Simulation summary

Calculations on Ti₃InO₆ [R3, No. 146] with RPBE yield an average DOS within approximately ±0.4 eV of the Fermi level of 0.533 states/eV per atom, a spin polarization near the Fermi level of 77.95 % and a maximum local spin moment of 0.947 μB.

With PBE+D3(BJ), we obtain for a 2D sheet of tantalum(IV) telluride [R3̄m, No. 166] (1L nanosheet) a work function Φ of 4.42 eV.

With GGA-PBEsol, we obtain for a rubidium atom occupying a barium lattice site in BaIr₂P₂ [I4/mmm, No. 139] (sublattice concentration 1/5) a lattice parameter along the a axis of 3.936 Å, a unit cell dimension c of 12.63 Å, an average distance from the dopant site to its 20 nearest neighbors of 3.610 Å and a volumetric strain based on volume per atom of 0.774 %.

Calculations on C40 tantalum disilicide with GGA-PBE yield an average DOS within approximately ±0.2 eV of the Fermi level of 0.365 states/eV per atom.

Calculations on a sheet of GeTiO3 with r²SCAN yield a CBM depth below vacuum of 4.01 eV.

With r2SCAN+rVV10, we obtain for the (100) Y₃Ru surface [Pnma, No. 62] (thickness t = 3.6 Å) (remark: doubtful: it includes the strain energy of another functional's geometry) a surface formation energy of 1.17 J/m².

Calculations on a neutral native cesium interstitial in CsInMoWO₈ [P3m1, No. 156] (36-atom supercell, referenced to the pure elements) with GGA-PBEsol (remark: doubtful: it includes the strain energy of another functional's geometry) yield a ΔEf of -1.51 eV.

Calculations on ZrTiSe₂Te₂ [Pm, No. 6] with DFT-LDA yield an average DOS within approximately ±0.2 eV of the Fermi level of 0.308 states/eV per atom.

Calculations on the (001) Pb₂P₂S₇ surface [C2, No. 5] (thickness t = 21.8 Å) with GGA-PBEsol yield a surface formation energy of 0.11 J/m².

With r2SCAN+D3(BJ), we obtain for a 2D sheet of anhydrous lithium hydroxide [P4/nmm, No. 129] (layer count 2) a valence band maximum below the vacuum level of 5.31 eV.

Calculations on a sheet of SnCuO2 with DFT-LDA yield a lattice parameter along the a axis of 3.737 Å and a thickness d from the bottommost to the topmost atom of 1.524 Å.

With GGA-PBE, we obtain for the (112̄0) HfMoN₂ surface [P6̄m2, No. 187] (thickness t = 4.5 Å) an average DOS within approximately ±0.2 eV of the Fermi level of 0.562 states/eV per atom.